compound & symmetry & system & functional & remark & result \\
\hline
clean ruthenium (0001) surface & - & reaction Ru(EtCp)2 → C14H17Ru* + H* (by C-H scission; Ru(EtCp)2 = bis(ethylcyclopentadienyl)ruthenium) at a full inhibitor layer of acetic acid (bound by AcOH → C2H3O2* + ½ H2; 7.6 per nm²), 1.57 nm² of surface per supercell & rev-vdW-DF2//r2SCAN+rVV10 & not checked against measurements; from a constrained structure, not a true saddle; the inhibitors move aside, over an unknown barrier & transition-state energy (relative to the separated reactants) 3.45 eV; activation barrier (from the adsorbed state) 3.88 eV; shift of the transition-state energy by the inhibitor (inhibited less uninhibited surface, each at its best site) 5.29 eV \\
AlHCl2* on Al/Ni-terminated NiAl(110) & - & - & optB88-vdW//rev-vdW-DF2 & the same calculation in rev-vdW-DF2 missed its lab check on binding energies & harmonic free energy of adsorption at 10 Pa (200 °C) -0.58 eV; harmonic free energy of adsorption at 10 Pa (300 °C) -0.33 eV; harmonic free energy of adsorption at 10 Pa (400 °C) -0.08 eV \\
gaseous Sn(dmamp)2 & - & name: bis(1-dimethylamino-2-methyl-2-propoxo)tin & r2SCAN-D4//ωB97X-D3(BJ) & not checked against measurements; the ion is at best metastable & adiabatic electron affinity (the anion is rearranged) -0.07 eV; anion vertical detachment energy (the anion is rearranged) 1.14 eV \\
Al0.25Ga0.75N capped with Si3N4 on its polar surfaces & - & N atom (bonded to 2 Si at 1.72 Å and 1 Ga at 1.89 Å; 4.9 Å from the defect's centre; 1.1 Å into the amorphous Si3N4 from the interface at the metal face (0001) of Al0.25Ga0.75N) at interstitial H (charge -1; 4.9 Å into the amorphous Si3N4 from the interface at the metal face (0001) of Al0.25Ga0.75N) in a stack & r2SCAN ΔSCF on HSE06 geometries & atoms' shifts narrowly missed their lab check; one small model of the interface & core-level N 1s binding-energy shift (relative to the same atom without the defect) -0.23 eV \\
gaseous InCl2(OH2) & - & name: aquadichloroindium & ωB97M-V//ωB97X-D3(BJ) & - & In 5s share of the extra electron's orbital in the relaxed anion 47 %; Cl 3p share of the extra electron's orbital in the relaxed anion 35 %; In 5p share of the extra electron's orbital in the relaxed anion 14 %; root-mean-square radius of the extra electron's orbital in the relaxed anion 2.2 Å \\
MoSi2 & I4/mmm & sodium dopant on a silicon site, Δμi ≤ 0 and vacancy E_f ≥ 0 as the only bounds on the rich limits, no limits from other compounds & optB86b-vdW on r2SCAN geometries & not checked against measurements; may not be converged with the cell's size & solution energy (Mo-rich, Na from bulk Na) 2.49 eV; solution energy (Si-rich, Na from bulk Na) 3.18 eV \\
gaseous BH3(OH2) & - & name: aquatrihydridoboron & r2SCAN-D4//ωB97X-D3(BJ) & not checked against measurements & vertical ionization energy 10.80 eV; adiabatic ionization energy 9.25 eV \\
one Mo atom on unsupported monolayer h-BN with a hole formed by removing one N and its three neighbours, its 6 rim atoms each bonded to one H & - & - & r2SCAN+rVV10 & this method missed its lab check; a lower state that displaces an atom of the sheet isn't counted & binding energy (at its deepest site, against the free atom, positive if bound) 0.32 eV; energy relative to bulk Mo (at its deepest site) 5.67 eV; energy relative to an adatom on the pristine sheet (at its deepest site) -0.07 eV \\
diamond cubic Si & Fd-3m & Ge on Si's site next to interstitial Si, charge +1, spin 1/2, about Cs symmetry, nucleus: Si with 4 Si at 2.35 to 2.38 Å, 3.06 Å from the atom with the most spin, mean of 2 alike & HSE06 & this charge is never the stable one; the isotropic part lacks core polarization & isotropic ²⁹Si hyperfine coupling a -18.8 MHz; axial ²⁹Si hyperfine coupling b (A∥ = a + 2b) -1.64 MHz \\
a-Ga-Zn-O (cation ratio Ga:Zn = 1:5) & - & Zn atom (bonded to 4 O; 3.30 Å from the defect) at an O vacancy holding one H (charge -1; as H on metal; the missing O was bonded to 2 Ga and 1 Zn; nearest metals Ga at 1.7 Å, Zn at 1.8 Å, Ga at 2.5 Å, Zn at 3.1 Å and Zn at 3.3 Å) & r²SCAN & not checked against measurements; a learned potential made the glass; metals trap two of the electrons, and in HSE06 such forms are almost never as stable as charge +1; without the cell's charged background, about 0.2 eV higher per unit of positive charge; with the core hole its sign may differ & initial-state Zn 1s binding-energy shift (relative to its element's mean in the defect-free film) -0.33 eV; initial-state Zn 1s binding-energy shift (relative to the same atom without the defect) 0.06 eV \\
amorphous mixed oxide of indium, gallium and zinc in the atomic proportions 2:2:1 & - & O atom (neighbours Ga at 1.81 Å (which has 4 O), Ga at 1.92 Å (5 O), In at 2.18 Å (6 O)), sample 1, generated by quenching, no defect introduced & HSE06 ΔSCF on r2SCAN geometries & not checked against measurements; a learned potential made the glass & core-level O 1s binding-energy shift (relative to its element's mean in the defect-free film) 0.22 eV \\
SiH2I2 adsorbed at the bare (100) face of cubic TaN, distorted & - & non-dissociative adsorption, θ = 0.65 nm⁻² & r2SCAN+rVV10 & the thin slab distorts; the surface is metastable, as it has a lower form; at best metastable, as a reacted form is lower in r2SCAN+rVV10 & net Bader charge on the adsorbate 0.16 e; work function change on adsorption 0.29 eV \\
glassy InGaZnO4 & - & O atom (bonded to 1 Ga and 3 Zn; 2.79 Å from the defect) at interstitial H (charge -1; as H on metal; nearest metals In at 1.8 Å, Zn at 2.0 Å, Ga at 2.9 Å, Ga at 3.0 Å and Ga at 3.2 Å) & HSE06 on r2SCAN geometries & such values missed their lab check; a learned potential made the glass; usually not the lowest form at this charge; includes a lasting rearrangement of the glass & quadrupole coupling C_Q of ¹⁷O -3.09 MHz \\
V_O at the 180° domain wall parallel to (010) in the polar orthorhombic Pca2₁ phase of Hf0.5Zr0.5O2 & - & tetragonal pattern maintained, in-register polar layers, cation planes alternating along the c axis, defect charge 0, position (0.25, 0.75, 0.25) in nonpolar parent coordinates, O site with CN = 3, DW area per defect 53 Å² & r2SCAN on r2SCAN+rVV10 geometries & not checked against measurements & binding energy to the wall (positive if they attract) 0.072 eV; size of its energy difference between the two domains 0.026 eV \\
a single Al adatom at a B step (with a triangular microfacet), with In in every second site of its edge, of Al(111) & - & - & transition-state theory on RPBE with r2SCAN+rVV10's prefactor & the same calculation in r2SCAN+rVV10 missed its lab check on barriers; the adatom is metastable, as it's lower once it enters or rearranges the surface; the added element's arrangement is assumed; the prefactor is assumed, and may be tenfold off & rate per path of descending the step by exchange (25 °C) 3.6e+10 s⁻¹; rate per path of descending the step by exchange (100 °C) 8.5e+10 s⁻¹ \\
TiSi2 & Cmcm & free-standing (001) slab, 0.53 nm thick,, 3 monolayers, 300 K, transport along [100] & RPBE on rescaled r2SCAN geometries & not checked against measurements & ballistic conductance per width (Fermi level shifted by -0.2 eV) 5.55 G₀/nm; ballistic conductance per width (Fermi level shifted by -0.1 eV) 5.72 G₀/nm; ballistic conductance per width (Fermi level shifted by +0.1 eV) 5.84 G₀/nm; ballistic conductance per width (Fermi level shifted by +0.2 eV) 5.85 G₀/nm \\
wurtzite AlN with Zn on 18.8% of the cation sites and compensating vacancies on 6.25% of the N sites & - & zero stress, one Al39Zn9N45 special quasirandom structure (SQS) & HSE06 & - & static permittivity perpendicular to c (at fixed strain) 7.78; static permittivity along c (at fixed strain) 9.43 \\
transformation of Ge(OH)3(OGe(OH)3) into GeBr(OH)3 and Ge(OH)4 by reaction with HBr under aqueous conditions & - & un-ionized molecules at 1 M in pure water, without explicit solvation & DLPNO-CCSD(T)/CBS//B3LYP-D4 plus ωB97M-V/SMD solvation & checked against only a few measurements & Gibbs energy of reaction at 25 °C -36.2 kJ/mol \\
reaction C2H5* + O* → CH3CH* + OH* on the Mo(111) surface & - & - & optB88-vdW//rev-vdW-DF2 & not checked against measurements & reaction energy (each species adsorbed separately) 0.58 eV \\
gas-phase reaction RhCl(PF3)2 + H2 → RhH(PF3)2 + HCl & - & - & transition-state theory on ωB97M(2)//ωB97M-V & not checked against measurements; the saddle lies below the separated products; oxidative addition wasn't searched & log10 of the rate per molecule in s⁻¹ under 100 Pa of the co-reactant (200 °C) -1.7; log10 of the rate per molecule in s⁻¹ under 100 Pa of the co-reactant (300 °C) 0.1; log10 of the rate per molecule in s⁻¹ under 100 Pa of the co-reactant (400 °C) 1.3 \\
the gas-phase dissociation CHFI2⁻ → CHFI + I⁻ & - & - & ωB97M-V//ωB97X-D3(BJ) & not checked against measurements & dissociation energy at 0 K 0.32 eV \\
reactant complex (RC) of CH3CH2OH(g) + cyclo[OSiH2OSiH2](g) → CH3CH2OSiH2OSiH2OH(g) & - & singlet; second reactant: a molecular model of a siloxane ring of two Si; surface modeled: silica & ωB97X-D3(BJ) & - & entropy at 298 K and 1 bar relative to the separated reactants -143.0 J/(mol K); total Hirshfeld charge on the first reactant's atoms 0.18 e \\
gas-phase reaction ReO3(NEt2) → ReO3 + NEt2 & - & - & a collision-limit estimate on ωB97M-V//PBE0-D3(BJ) & not checked against measurements & log10 of an upper bound on the high-pressure rate constant in s⁻¹ (200 °C) -18.2; log10 of an upper bound on the high-pressure rate constant in s⁻¹ (300 °C) -11.6; log10 of an upper bound on the high-pressure rate constant in s⁻¹ (400 °C) -7.0 \\
Pca2_1 HfO2 (011) slab in vacuum (3 cation layers) & - & without surface passivation, polar axis along [001], surfaces designated by the film's polarization as cut & PBEsol on r2SCAN+rVV10 geometries & not checked against measurements; the film left that phase as it relaxed, and what it became depends on the search & excess energy per surface area (mean of both faces, relative to the crystal) 1.469 J/m²; energy relative to the bulk monoclinic (P21/c) phase 1194.9 meV per cation; vacuum level at the polarization's positive face minus that at its negative face -1.36 eV \\